DFT results

crystal & theory & remark & result \\
\hline
the reaction Al(C2H5)2Cl* → Al(C2H5)2* + Cl* on Al-terminated θ-CuAl2(001) & harmonic transition-state theory on r2SCAN+rVV10//rev-vdW-DF2 & the same calculation in rev-vdW-DF2 missed its lab check on barriers & base-10 logarithm of the forward reaction rate constant in s⁻¹ at 200 °C 8.5; base-10 logarithm of the forward reaction rate constant in s⁻¹ at 300 °C 9.1; base-10 logarithm of the forward reaction rate constant in s⁻¹ at 400 °C 9.6; log10 of the backward rate constant in site⁻¹ s⁻¹ at 300 °C and unit coverages 11.8; log10 of the probability of reaction per surface impingement from the gas at 300 °C 0.0 \\
SiIN(C(CH$_3$)(NCH$_3$))(CH$_3$)* → SiN(C(CH$_3$)(NCH$_3$))(CH$_3$)* + I* on the Co/Si-terminated CoSi(100) surface & harmonic transition-state theory on optB88-vdW//rev-vdW-DF2 & the same calculation in rev-vdW-DF2 missed its lab check on barriers; an adsorbate has partly split; close to its periodic image, so may depend on the cell's size & base-10 logarithm of the forward reaction rate constant in s⁻¹ at 200 °C 10.9; base-10 logarithm of the forward reaction rate constant in s⁻¹ at 300 °C 11.2; base-10 logarithm of the forward reaction rate constant in s⁻¹ at 400 °C 11.5 \\
CH$_2$CHC* → CHCHC* + H* on Ni(111) & harmonic transition-state theory on optB88-vdW//rev-vdW-DF2 & the same calculation in rev-vdW-DF2 missed its lab check on barriers & base-10 logarithm of the forward reaction rate constant in s⁻¹ at 200 °C 7.5; base-10 logarithm of the forward reaction rate constant in s⁻¹ at 300 °C 8.5; base-10 logarithm of the forward reaction rate constant in s⁻¹ at 400 °C 9.2; log10 of the backward rate constant in site⁻¹ s⁻¹ at 300 °C and unit coverages 8.1 \\
MoOBr* → MoO* + Br* on Mo(321) & harmonic transition-state theory on rev-vdW-DF2 & this method missed its lab check on barriers & base-10 logarithm of the forward reaction rate constant in s⁻¹ at 200 °C 12.0; base-10 logarithm of the forward reaction rate constant in s⁻¹ at 300 °C 12.1; base-10 logarithm of the forward reaction rate constant in s⁻¹ at 400 °C 12.1; log10 of the backward rate constant in site⁻¹ s⁻¹ at 300 °C and unit coverages 9.1 \\